The removal of one surface atom as SiI(g) on I-for-H exchanged 4H-SiC(0001) (1.0 per nm²) starting from one H on every top Si (0.98 nm² surface cell) was studied in HSE06//r2SCAN+rVV10 (remark: not checked against measurements; an upper bound; on the hexagonally stacked one of this polytype's two terraces), where its removal energy of the most easily removed site found, with surface species providing any ligands equals 9.14 eV.
Within r²SCAN, an O atom (bonded to 1 In, 1 Ga and 2 Zn at 1.88 to 2.23 Å) in amorphous In-Ga-Zn-O (In:Ga:Zn = 5:1:6) (defect-free quenched configuration #5) (remark: such values missed their lab check; a learned potential made the glass) is found to have a ¹⁷O NMR quadrupolar coupling parameter C_Q of 1.79 MHz and an EFG asymmetry parameter η of 0.75.
Within PBEsol ΔSCF on r2SCAN+rVV10 geometries, a Ti atom (in Br2Ti; bonded to 2 Br, and to 2 O of the surface) of the adsorbed product of the step O-H* + O-TiBr3* → (O)2TiBr2* + HBr (earlier: TiBr4 binds at O-H and loses Br as HBr) on TiO2(001) (anatase, hydroxylated, terminal OH at 4.7 nm⁻²) (adsorption density 0.78 nm⁻²) (remark: its lab check passed, but had no case like this; the real surface's full reconstruction is left out; the product may have lower forms; less sure for a transition metal in a compound) is found to have a XPS chemical shift of Ti 2p3/2 from the substrate component of -0.54 eV.
Within r²SCAN, an O atom (bonded to 2 In, 1 Ga and 1 Zn; 2.52 Å from the defect) at an O vacancy (charge 0; the missing O was bonded to 1 In, 2 Ga and 1 Zn; nearest metals Ga at 1.8 Å, In at 1.8 Å, Zn at 2.5 Å, Ga at 2.5 Å and Ga at 3.5 Å) in amorphous In-Ga-Zn-O (In:Ga:Zn = 3:2:1) (remark: such values missed their lab check; a learned potential made the glass) is found to have a ¹⁷O NMR quadrupolar coupling parameter C_Q of 1.88 MHz and an EFG asymmetry parameter η of 0.18.
a cluster of 6 Nb atoms on adsorbate-free Si(100) in the p(2×2) buckled-dimer reconstruction (lowest-energy isomer identified, without surface reaction) was studied in r2SCAN+rVV10 (remark: this method missed its lab check; an atom lies within the surface; rests on an intact structure that is metastable against reacting with the surface; the program warned about an electronic state; the flat form isn't level), where its energy per atom above the bulk-metal reference equals 0.61 eV, its average binding energy per atom of the supported cluster, free-atom reference (positive = bound) equals 6.15 eV, its fragmentation energy into adsorbed clusters of 4 and 2 atoms equals 0.59 eV and its fragmentation energy into adsorbed clusters of 3 and 3 atoms equals 1.26 eV.
Within r2SCAN with HSE06 band edges, interstitial Ag in PbZrO3 in Pbam (in the growth that favours it most, with chemical potentials relative to the elements of 0 eV for Ag) (remark: a lower state may be missing; not checked against measurements) is found to have an energy of formation for net charge +3 with the electron chemical potential at the VBM of -1.18 eV, an energy of formation for net charge +2 with the electron chemical potential at the VBM of -0.38 eV, an energy of formation for net charge +1 with the electron chemical potential at the VBM of 0.39 eV, an energy of formation for net charge 0 with the electron chemical potential at the VBM of 3.99 eV, an energy of formation for net charge -1 with the electron chemical potential at the VBM of 7.00 eV and a formation energy with the Fermi level at midgap of 2.31 eV.
B on Ga's site next to Mg on Ga's site in wurtzite GaN in P63mc (charge 0, spin 1/2, about C1 symmetry, nucleus: Ga with 4 N at 1.92 to 1.94 Å, 1.94 Å from the atom with the most spin) was studied in PBEsol on HSE06 geometries (remark: the isotropic part lacks core polarization), where its Fermi contact term for ⁶⁹Ga equals -77.1 MHz and its Ga-69 dipolar hyperfine constant A_dip (A∥ = A_iso + 2A_dip) equals 3.15 MHz.
2H-MoTe2 (P63/mmc) with 12.5% of the Mo atoms replaced by V (1.6×10²¹ cm⁻³) (layered bulk, periodic dopants (q = 0), undoped r2SCAN+rVV10 cell, w/o SOC) was studied in r2SCAN on r2SCAN+rVV10 geometries (remark: not checked against measurements), where its EF depth below EV (undoped host in the RBA, same hole density p) equals 0.226 eV and its g(EF) of the undoped host in the rigid-band model at equal hole concentration equals 2.1e+22 per eV per cm³.
Within r²SCAN, O_i in the interfacial region of Si4O5N2 on Si(001) (2.7 Å into the amorphous Si4O5N2 from interface 1, bonded to 1 N + 1 Si at charge 0, bonded to 2 Si at charge -2, Fermi level at the VBM of Si, against O2 molecules) (remark: one site in one model; not checked against measurements) is found to have a defect formation energy in charge state 0 of 0.14 eV and a defect formation energy in charge state -2 of 0.39 eV.
A Ga atom (bonded to 3 O at 1.78 to 1.89 Å and 1 N at 1.96 Å; bonded to the added N; 4.2 Å into the amorphous InGaZnO4 from the interface) at an O vacancy with added N (charge +4; spin moment 1 μB; 3.4 Å into the amorphous InGaZnO4 from the interface) in a stack of a-Al2O3 on a-InGaZnO4 was studied in HSE06 ΔSCF (remark: atoms' shifts narrowly missed their lab check; one small model of the interface; the mean of any spin-split line; includes a wider rearrangement of the stack; an unsure alignment; atoms move off their sites; the defect has rebonded away from its first site), where its Ga 2p core-level shift (CLS) referenced to the same atom in the defect-free cell equals 0.68 eV.
Sc incorporated on the Si sublattice (ScSi) in palladium silicide Pd2Si in P-62m, hexagonal (most stable of the symmetry-inequivalent sites) was studied in r²SCAN, where its net Bader charge of scandium equals 1.63 e, its μ(Sc) equals 0 Bohr magnetons, its defect relaxation volume equals 9.0 Å^3, its nearest Sc–Pd separation equals 2.56 angstrom and its nearest Sc–Si separation equals 3.31 angstrom.
Bi on Ga's site in β-Ga2O3 in C2/m (on the Ga site with 6 O neighbours at a mean 2.00 Å, net spin 0 μB at charge +2 and 1 μB at charge +1) was studied in HSE06 (remark: such values missed their lab check), where its photoluminescence linewidth at 0 K for recombination of a conduction-band electron with the defect in charge state +2 equals 0.59 eV.
Within r2SCAN ΔSCF on r2SCAN+rVV10 geometries, a surface Cu atom (bonded to 9 Cu, and to Cl of the adsorbate; 0.1 Å above the adsorbate-free surface's top heavy atom; one of 3 alike) beside intact adsorbed Al2Cl6 on pristine Cu(111) (adsorption density 1.14 nm⁻²) (remark: its lab check passed, but had no case like this; partly dissociated, with a bond stretched by over 18%; at best metastable, as a reacted form is lower) is found to have a Cu 2p3/2 BE (vs. EF, one-point calibration to experiment) of 932.60 eV, a XPS chemical shift of Cu 2p3/2 from the substrate component of -0.20 eV, an initial-state component of the Cu 2p3/2 binding energy shift with respect to the substrate line of -0.33 eV and a final-state component of the Cu 2p3/2 CLS (referenced to the substrate line) of 0.13 eV.
CH3CH2I(ads) → CH3CHI(ads) + H(ads) on Ru(0001) with 1.3 nm⁻² of preadsorbed 2,3-dimethylbutadiene (1.59 nm² cell, dmbd: 2,3-dimethylbutadiene) was studied in RPBE//rev-vdW-DF2 (remark: any barrier to entering the layer is left out; only an estimate, as no saddle converged; further bonds break past the saddle; the top lies below the separated reactants or products), where its energy of the activated complex relative to the reactant in the gas phase equals 0.84 eV.
An O atom (bonded to 1 In and 2 Zn; 3.80 Å from the defect) at interstitial H (charge +1; as a hydroxyl; nearest metals Zn at 2.3 Å, Zn at 2.5 Å, Zn at 2.5 Å, In at 2.6 Å and Zn at 2.7 Å) in amorphous In-Zn oxide (In:Zn = 1:2) was studied in r²SCAN (remark: such values missed their lab check; a learned potential made the glass), where its ¹⁷O NMR quadrupolar coupling parameter C_Q equals 4.32 MHz and its EFG asymmetry parameter η equals 0.42.
the reaction RhCp(CO)2* → Rh(cyclo[CCHCHCHCH])(CO)2* + H* on Rh(211) precovered with 1.7 (Cp) per nm² (surface cell area 1.78 nm²) was studied in r2SCAN+rVV10//rev-vdW-DF2 (remark: the same calculation in rev-vdW-DF2 missed its lab check on clean surfaces' barriers; the layer rearranges into a higher form than its reference, and a lower one may exist; the search may have missed a lower arrangement of the layer; the barrier may be too low, as DFT didn't follow the whole path; DFT didn't follow the whole path; the saddle is mainly another motion than the bond's breaking; the slab's lower magnetic state isn't used), where its energy of the activated complex relative to the reactant in the gas phase equals -4.16 eV.
monoclinic (P21/c) Hf0.75Zr0.25O2 with Gd on 6.25% of the cation sites and compensating vacancies on 1.56% of the O sites (stress-free, one quasi-random Hf23Zr7Gd2O63 cell) was studied in HSE06 on r2SCAN+rVV10 geometries (remark: not checked against measurements), where its energy above the polar orthorhombic phase (Pca2_1) equals -58.1 meV per formula unit.
An O atom (bonded to 2 Hf at 1.89 to 2.06 Å with an angle of 132°; 3.4 Å from the defect's centre; 3.2 Å into the amorphous HfO2 from the SiO2/HfO2 interface nearest the channel's lower face) at interstitial H (charge -1; 3.7 Å into the amorphous HfO2 from the SiO2/HfO2 interface nearest the channel's lower face) in a stack of HfO2/SiO2 on Si(110) was studied in r2SCAN ΔSCF on HSE06 geometries (remark: atoms' shifts narrowly missed their lab check; one small model of the interface; includes a wider rearrangement of the stack; includes this model's interface dipole), where its O 1s XPS chemical shift from the mean line inside the amorphous SiO2 on the top face of the channel in the defect-free stack equals -2.82 eV.
Within r2SCAN+rVV10, the band of the O-H stretch of weakly hydrogen-bonded OH bonded to Si (the higher in wavenumber of 2 such; one mode per cell) at the reacting site before the step O-HfI3* + H2S → O-HfI2(SH)* + HI (earlier: HfI4 binds at O-H and loses I as HI) on Q³ α-cristobalite SiO2(101) surface (4.9 SiOH nm⁻²) (cell area 1.6 nm²) (remark: such values missed their lab check in r2SCAN+rVV10; rough for a hydrogen-bonded group) is found to have an anharmonic wavenumber ν̃_anh (Morse approximation) of 3590 cm^-1.
The complex formed by an O vacancy and a H interstitial (V_O–H_i) in cubic Sc2O3 in Ia-3, cubic (charge -1, C1 symmetry, atom: the defect's H, with 3 Sc and 2 O as neighbours) was studied in r²SCAN, where its Einstein wavenumber ν̃_E in the stiffest direction with the remaining atoms held fixed equals 1508 cm^-1, its ν̃_E (intermediate-stiffness axis, all other atoms fixed) equals 1000 cm^-1 and its ν̃_E (softest axis, all other atoms fixed) equals 686 cm^-1.
Within r2SCAN+rVV10 with PBEsol's Born charges and ε∞, perovskite BaZrO3 with 1 V_Ba + 1 V_O per 8 f.u. (putative ground state (lowest found), stress-free, Amm2, pseudocubic a ≤ b ≤ c, single domain at 0 K, constant-strain (clamped) response) (remark: this method missed its lab check) is found to have a minimum principal static relative permittivity of 33.1, an intermediate principal component of the diagonalized static dielectric tensor of 35.2 and a maximum static dielectric eigenvalue ε_max of 36.2.
A C atom (bonded to 2 C and Co, and to Ge of the surface) of intact adsorbed dicobalt hexacarbonyl tert-butylacetylene on clean Ge(100)-p(2×2) with buckled dimers (adsorption density 0.78 nm⁻²) was studied in r2SCAN+rVV10 (remark: partly dissociated, with a bond stretched by over 18%), where its length of the shortest carbon–carbon bond equals 1.40 angstrom, its largest bonded C–C distance equals 1.53 angstrom, its C-Co bond distance equals 2.24 angstrom, its d(C–Ge_surf) equals 2.06 angstrom and its perpendicular height above the outermost heavy atom of the adsorbate-free substrate equals 1.6 angstrom.
Within PBEsol on r2SCAN+rVV10 geometries, a freestanding (-111)-oriented monoclinic ZrO2 (P21/c) thin film with a thickness of 6 cation layers (1 Zr replaced by Ba in the middle of the film, with 1 O vacancy, per 44 Å² cell, no adsorbates) (remark: not checked against measurements) is found to have a solution energy per Ba, taking up rock-salt BaO and giving off monoclinic ZrO2 of 1.607 eV per Ba and a size of the change in the vacuum-level discontinuity caused by doping of 0.22 eV.
Within HSE06 on r2SCAN geometries, an O atom (bonded to 1 Ga and 2 Zn; 3.32 Å from the defect) at an O vacancy (charge +2; the missing O was bonded to 1 Ga and 3 Zn; nearest metals Ga at 2.1 Å, Zn at 2.2 Å, Zn at 2.3 Å, Zn at 2.4 Å and Zn at 3.7 Å) in Ga-Zn-O in the amorphous phase (Ga:Zn at. ratio 1:1) (remark: such values missed their lab check; a learned potential made the glass) is found to have a ¹⁷O NMR quadrupolar coupling parameter C_Q of 3.28 MHz.